Q: What does DFT (PBEsol) give for monoclinic copper germanium sulfide ((001) in-plane biaxial strain of +0.75%) (remark: without LO-TO splitting)?
A: The top zone-centre optical mode is 382 1/cm.

Q: What does r2SCAN+D3(BJ)-ATM give for CsRbLi₂Hg₂Te₄ in Cmm2, #35 (remark: doubtful: it includes the strain energy of another functional's geometry)?
A: The formation energy per atom is -0.9 eV/atom.